Computed values

Q: What does r²SCAN+rVV10 give for the reaction O-H* + Ru(dmpd)2 → O-Ru(dmpd)* + Hdmpd (Ru(dmpd)2 = bis(2,4-dimethylpentadienyl)ruthenium) on amorphous SiO2 with 4.1 OH per nm² (1.45 nm² cell) (remark: not checked against measurements; one patch of a glass that a learned potential made; the slab has a lower form)?
A: The ΔE, separated reactants → adsorbed products is -0.74 eV, the reaction energy between isolated reactants and isolated products is 0.94 eV, the reaction energy including product desorption, relative to the separated reactants, with the surface annealed is 0.83 eV and the energy required to desorb the gaseous product is 1.68 eV.

Task: estimate the rev-vdW-DF2//r²SCAN+rVV10 result for the reaction Mo(CO)6 → Mo(CO)5* + CO* at a full inhibitor layer of trimethoxy(propyl)silane (bound by Si(nPr)(OMe)3 → SiC5H13O2* + CH2O* + ½ H2; 2.0 per nm²), less one molecule per cell, on clean (110) facet of Mo (1.54 nm² cell) (remark: not checked against measurements; the inhibitors move aside, over an unknown barrier).
Answer: ΔE, separated reactants → adsorbed products -5.33 eV

Task: estimate the rev-vdW-DF2 result for the decomposition of chemisorbed or physisorbed Ti(NH3)Br to surface-bound Ti(NH2)Br and H on N/Ti-terminated TiN(100) (remark: this method puts whole depositions too far uphill).
Answer: ΔE_rxn (species adsorbed separately) -0.79 eV

Q: What does optB88-vdW//r²SCAN+rVV10 give for the reaction [C2F3O2]* + Ru(tmm)(CO)3 → [C2F3O2]Ru(tmm)(CO)2* + CO (Ru(tmm)(CO)3 = tricarbonyl(trimethylenemethane)ruthenium) at a full inhibitor layer of CF3COOH (bound by CF3COOH → C2O2F3* + ½ H2; 6.3 per nm²), less one molecule per cell, on clean (0001) facet of Ru (1.57 nm² cell) (remark: not checked against measurements)?
A: The ΔE, separated reactants → adsorbed products is 2.03 eV.

Q: What does r²SCAN+rVV10//rev-vdW-DF2 give for the formation of SiH2* and an adsorbed fluorine atom from SiH2F* on silicon-terminated C49-type TiSi2(021) (Miller indices for a < c < b) (remark: not checked against measurements)?
A: The ΔE_rxn (species adsorbed separately) is -0.03 eV.

Task: estimate the RPBE//rev-vdW-DF2 result for CH3CHCHC* → CH2CHCHC* + H* on Rh(211) (remark: not checked against measurements).
Answer: ΔE_rxn (species adsorbed separately) -0.16 eV

Q: What does HSE06-D3(BJ)//r²SCAN+rVV10 give for the reaction O-H* + HfCl4 → O-HfCl3* + HCl on β-Si3N4(0001) slab carrying 6.0 OH and 6.0 NH surface groups per nm² (1.50 nm² cell) (remark: not checked against measurements; the slab has a lower form)?
A: The ΔE, separated reactants → adsorbed products is -0.22 eV, the reaction energy between isolated reactants and isolated products is 0.17 eV, the reaction energy including product desorption, relative to the separated reactants, with the surface annealed is -0.26 eV and the energy required to desorb the gaseous product is 0.40 eV.

Task: estimate the r²SCAN+rVV10 result for the reaction O-H* + Ru(C6H6)(chd) → O-Ru(chd)(C6H6·H)* (Ru(C6H6)(chd) = (benzene)(1,3-cyclohexadiene)ruthenium) on amorphous HfO2 surface with an OH density of 6.7 nm⁻² (1.19 nm² cell) (remark: not checked against measurements; one patch of a glass that a learned potential made).
Answer: E(adsorbed products) − E(separated reactants), with the surface annealed -0.29 eV

Q: What does rev-vdW-DF2 give for the reaction Al(hfac)Cl* → AlCl* + hfac* on Al-terminated θ-CuAl2(001) (hfac: hexafluoroacetylacetonate) (remark: this method puts whole depositions too far uphill; the surface itself rearranges)?
A: The ΔE_rxn (species adsorbed separately) is 0.30 eV.

Q: What does r²SCAN+rVV10//rev-vdW-DF2 give for the reaction CHCCHCHC* → CCHCHC* + CH* on Mo/Si-terminated tetragonal MoSi2(110) (remark: not checked against measurements)?
A: The ΔE_rxn (species adsorbed separately) is -0.91 eV.

Task: estimate the r²SCAN+rVV10 result for the reaction Ta(NtBu)(NMe2)3 → Ta(NtBu)(NMe2)2* + NMe2* (Ta(NtBu)(NMe2)3 = (tert-butylimido)tris(dimethylamido)tantalum) on clean (110) facet of W (1.13 nm² cell) (remark: not checked against measurements).
Answer: ΔE, separated reactants → adsorbed products -4.91 eV

Q: What does r²SCAN+rVV10//rev-vdW-DF2 give for the decomposition of chemisorbed or physisorbed CH2CCH to surface-bound CHCCH and H on Ni/Si-terminated NiSi(111) (remark: not checked against measurements)?
A: The ΔE_rxn (species adsorbed separately) is -0.23 eV.